Simulation summary

| Compound | Symmetry | System | Theory | Remark | Result |
|---|---|---|---|---|---|
| diamond cubic Si | Fd-3m | Pd migration by the interstitial mechanism, path: the lowest for long-range travel, charge 0 | hybrid DFT (HSE06) | the same calculation in r2SCAN missed its lab check | migration volume (positive if pressure raises the barrier) 4.8 Å3; dE_m/dε for in-plane biaxial strain, (001) plane (ε > 0 in tension) -37 meV/%; min. dE_m/dε over orientations (uniaxial stress ∥ [110], tensile ε > 0) -27 meV/%; max. dE_m/dε over orientations (uniaxial stress ∥ [110], tensile ε > 0) -7 meV/% |
| single gas-phase pair of neutral Xe and W atoms | - | lowest electronic state found, positive if the W end is positive | scalar-relativistic r2SCAN | - | permanent dipole moment (PDM) at R = 0.4 Å 1.02 D; permanent dipole moment (PDM) at R = 0.45 Å 2.67 D; permanent dipole moment (PDM) at R = 0.5 Å 3.28 D; permanent dipole moment (PDM) at R = 0.6 Å -1.60 D; permanent dipole moment (PDM) at R = 0.7 Å -5.88 D; permanent dipole moment (PDM) at R = 0.8 Å -5.37 D |
| HfO$_2$:Gd,Sc (Pbcn, cation fractions 6.25% Gd and 6.25% Sc, compensating V_O on 3.12% of O sites) | - | stress-free, one quasi-random Hf28Gd2Sc2O62 cell | DFT (r2SCAN) | not checked against measurements | short lattice constant of the pseudocubic cell 4.984 Å; b$_{pc}$ (a$_{pc}$ ≤ b$_{pc}$ ≤ c$_{pc}$) 5.231 Å; longest pseudocubic lattice constant 5.677 Å |
| non-crystalline SiO$_2$ with 4.1 surface OH groups per square nanometer | - | reaction [C2H3O2]* + Hf(MeCp)2Me(OMe) → Me* + [C2H3O2]Hf(MeCp)2(OMe) (Hf(MeCp)2Me(OMe) = methoxo(methyl)bis(methylcyclopentadienyl)hafnium) at a full inhibitor layer of acetic acid (bound by AcOH + OH* → C2H3O2* + H2O; 3.4 per nm²), 1.45 nm² cell | HSE06-D3(BJ)//r2SCAN+rVV10 | not checked against measurements; an unconfirmed saddle; one patch of a glass that a learned potential made; the slab has a lower form | transition-state energy referenced to the reactants at infinite separation 1.10 eV; barrier height measured from the adsorbed state 2.01 eV |
| first transition state in the aqueous cleavage of the Si-O bond of SiH2(OH)-OSiH3 (a cluster model of hydrogen silsesquioxane) by HF with H3O⁺ | - | 3 further explicit waters, etchant at 1 mol/L, its parts already together, associative path; at this point: Si-F forms and 3 H transfers | ωB97M-V/SMD//B3LYP-D4 | - | Wiberg bond index of the Si–O bond to the leaving group 0.69; intrinsic atomic orbital partial charge on the central silicon atom 1.35 e; IAO charge on the leaving O -1.01 e; Wiberg bond order of the Si–F bond being formed 0.20 |
| Heusler Ga$_2$IrLi | - | r2SCAN structure | r2SCAN with spin–orbit coupling + Boltzmann transport with a constant mean free path | the same calculation in r2SCAN missed its lab check | initial slope dρ_H/dB of the ordinary Hall resistivity at 295 K (negative if electron-like) 0.436 ×10⁻¹⁰ m³/C |
| the reaction CHNH* → CNH* + H* on Ru(10-15) | - | - | RPBE//rev-vdW-DF2 | - | intrinsic activation energy of the surface step, from the adsorbed reactant 0.14 eV |
| reaction MoCpN* → Mo(Cp)* + N* on Mo(111) | - | - | rev-vdW-DF2 | this method puts whole depositions too far uphill | ΔE$_r$ (each adsorbed species calculated separately) -0.39 eV |